DFT results

gaseous V(NCO)4⁻, triplet, anion of: tetrakis(isocyanato)vanadium
functional: ωB97M-V//ωB97X-D3(BJ)
remark: the singlet is spin-contaminated, so the true gap is probably about twice this
S–T gap E_singlet − E_triplet (without ZPVE): 0.52 eV

gaseous PdCp2, name: bis(cyclopentadienyl)palladium
functional: PBE0-D3(BJ)//ωB97X-D3(BJ)
remark: a ground state's spin is unsure
S–T gap E_singlet − E_triplet (without ZPVE): 0.07 eV

gaseous CoCp(NCMe), name: (acetonitrile)(cyclopentadienyl)cobalt
functional: B2GP-PLYP-D3(BJ)//ωB97X-D3(BJ)
remark: the singlet is spin-contaminated, so the true gap may differ much; a ground state's spin is unsure; spin-contaminated
S–T gap E_singlet − E_triplet (without ZPVE): -0.28 eV

gaseous V(SMe)4⁻, triplet, anion of: tetrakis(methanethiolato)vanadium
functional: B2GP-PLYP-D3(BJ)//ωB97X-D3(BJ)
remark: the singlet is spin-contaminated, so the true gap is probably about twice this
S–T gap E_singlet − E_triplet (without ZPVE): 0.49 eV